Calculated properties

Calculations on a (11-20)-oriented surface of Cu2NiBa in R-3m, rhombohedral (slab thickness = 6.2 Å) with r²SCAN+rVV10 yield a γ_surf of 1.16 J m-2.
With rVV10, we obtain for a neutral Xe interstitial in HfSnTe4 in Cmc21 (36-atom cell, from the pure elements) an E_form of 2.64 eV.
With BEEF-vdW, we obtain for In substituting for Cd (site 5 of 6) in MgCd6Se3Te4 in R3m (1 in 18) (remark: doubtful: it includes the strain energy of another functional's geometry) a substitution energy of 0.58 eV.
Calculations on C_O (site 8 of 8) in triclinic bismuth orthotantalate (1 of 16 replaced) with HSE06 hybrid DFT yield a lattice parameter a of 5.710 Å, a lattice constant b of 7.769 Å, a c-axis lattice parameter of 7.779 Å, a doped-site bond distance d_avg, averaged over the 3 nearest neighbours of 2.355 Å and a ΔV_atom/V_atom of 2.288 %.
With EAM (force field), we obtain for Mo5Ta3 in I4/mmm, tetragonal a c44 of 103.3 GPa, an isotropic Poisson ratio (VRH) of 0.319, a longitudinal wave speed cL in a polycrystal of 5.334 km/s, a S-wave velocity of the polycrystalline material of 2.749 km/s and a Debye temperature (elastic) of 360.7 K.
Calculations on In_Zn (site 1 of 2) in ordered ZnSn0.5Si0.5As2 in I-4, tetragonal (1 of 8 replaced) with r2SCAN meta-GGA yield a lattice parameter a of 5.785 Å, a c-axis lattice parameter of 11.46 Å, a doped-site bond distance d_avg, averaged over the 4 nearest neighbours of 2.624 Å and a ΔV_atom/V_atom of 2.631 %.
With r2SCAN meta-GGA, we obtain for neutral V_Se (next to 2 Au, 2 Ba and 2 Gd) in AuGdBaSe3 in Cmcm, orthorhombic (36 atoms/cell) a computed largest spacing between adjacent energy levels near the Fermi level of 1.492 eV and a computed electronic gap between occupied and empty levels of 1.492 eV.
With PET-OMat-S (machine-learned potential), we obtain for HfMnSb2 in P-3m1, trigonal a Hill shear modulus of 40.23 GPa, a VRH-averaged elastic modulus E of 103.0 GPa, a c11 of 111.1 GPa, a c12 of 50.52 GPa, a c13 of 68.39 GPa and a c33 of 106.0 GPa.
Calculations on Ru2SrGe2 in Fddd, orthorhombic with r²SCAN+SOC yield a volume of 20.5 Å³/atom.
With DFT (PBEsol), we obtain for neutral V_Mo (next to 6 Ge and 4 Si) in Mo2WGe3Si3 in Cm, monoclinic (27 atoms per supercell, pure elements as reference) an E_form of 2.89 eV.
With MS1, we obtain for B2 AuTm a computed band gap Eg of 0.00 eV.
Calculations on a two-dimensional (2D) nanosheet of ordered PtSe1.5Te0.5 in C2/m, monoclinic (1L) with r2SCAN meta-GGA yield a valence band maximum below the vacuum level of 5.36 eV.
With r²SCAN+rVV10, we obtain for the (001) surface of MnSe2O5 in C2/c (12.7 Å film) a maximum spin magnetic moment on a single atom of 4.414 μ_B.
Calculations on neutral Te_S (site 3 of 3) in ordered GaTe0.5S0.5 in Cm, monoclinic (36 atoms per supercell, pure elements as reference) with rVV10 yield an E_form of 0.87 eV.
With DFT (PBEsol), we obtain for PdTa3 in Cmmm, orthorhombic a formation energy per atom of -0.17 eV per atom.
With SevenNet-l3i5 (machine-learned potential), we obtain for Sc4WRu5 in P4/mmm an incompressibility of 160 GPa.
Calculations on Ir5TiSc4 in P4/mmm, tetragonal with DFT (PBEsol) (remark: doubtful) yield a density of states N(E) averaged over approximately EF ± 0.2 eV of 0.434 states/eV per atom.
Calculations on a (0001)-oriented surface of Ir2Sc4Si in R-3m, rhombohedral (slab thickness = 14.6 Å) with r²SCAN+SOC (remark: doubtful: it includes the strain energy of another functional's geometry) yield a γ_surf of 1.15 J m-2.
Calculations on a (110)-oriented surface of Al4Y5La in P4/mmm, tetragonal (slab thickness = 10.0 Å) with r2SCAN meta-GGA yield an E_vac − EF of 3.25 eV.
With HSE06 hybrid DFT, we obtain for Co2Mo4Nb5Ti in I4mm, tetragonal a density of states N(E) averaged over approximately EF ± 0.4 eV of 0.596 states/eV per atom.
Calculations on a (110)-oriented surface of MgBaH4 in Cmcm, orthorhombic (slab thickness = 11.8 Å) with HISS (remark: doubtful: it includes the strain energy of another functional's geometry) yield a γ_surf of 0.57 J m-2.
Calculations on neutral V_Al (next to 3 P and 1 Sb) in Al2Ga4P3Sb3 in P3m1, trigonal (36 atoms/cell) with r2SCAN meta-GGA yield a mean outward relaxation of the nearest neighbours around the defect of -0.488 Å and a greatest distance moved by any host atom of 2.038 Å.
With r2SCAN meta-GGA, we obtain for Sn6Se5 in C2/m, monoclinic a formation energy per atom of -0.26 eV per atom.
With PBEsol+DMFT, we obtain for Ni_Rh in Rh2SrO6 in P-31m, trigonal (1 of 6 replaced) a largest lasting magnetic moment of any d shell in the paramagnetic regime of 0.560 μ_B and a maximum instantaneous local moment of a d shell of 1.604 μ_B.
Calculations on a (001)-oriented surface of ordered Mg0.5Zn0.5Te in Pnma, orthorhombic (slab thickness = 11.5 Å) with N12-SX yield a computed band gap Eg of 2.65 eV.
With MACE-MPA-0 (machine-learned potential), we obtain for MgZn2-type Cd2Yb a formation energy per atom of -0.34 eV per atom.
Calculations on neutral V_Ba (9-fold site) in AlBa2Te4 in P21/m, monoclinic (28 atoms/cell) with optB88-vdW (remark: doubtful) yield a density of states N(E) averaged over approximately EF ± 0.4 eV of 0.064 states/eV per atom.
With r2SCAN meta-GGA, we obtain for Li_Cu (site 1 of 2) in Y-124 (Y-124) (with 12.5% lithium) a lattice parameter a of 3.864 Å, a lattice constant b of 26.93 Å, a c-axis lattice parameter of 3.834 Å, a doped-site bond distance d_avg, averaged over the 4 nearest neighbours of 1.980 Å and a ΔV_atom/V_atom of -0.816 %.
With r2SCAN meta-GGA, we obtain for Ga3B2As5 in Imm2, orthorhombic a lattice parameter a of 3.728 Å, a lattice constant b of 18.65 Å and a c-axis lattice parameter of 5.392 Å.
With r2SCAN meta-GGA, we obtain for a (11-20)-oriented surface of ordered NaNbSe1.5S0.5 in P3m1, trigonal (slab thickness = 3.5 Å) an average distance from each atom to its closest neighbor of 2.589 Å, a separation of the film's two opposite outermost atomic planes of 2.673 Å and a minimum nearest-neighbour distance of 2.366 Å.
With DFT (PBEsol), we obtain for Si_Ge in CuZrGeAs in P4/nmm, tetragonal (with 25% silicon) a density of states N(E) averaged over approximately EF ± 0.4 eV of 0.224 states/eV per atom.
Calculations on ScRuSi in P-62m with DFT (PBEsol) yield a volume of 15.1 Å³/atom.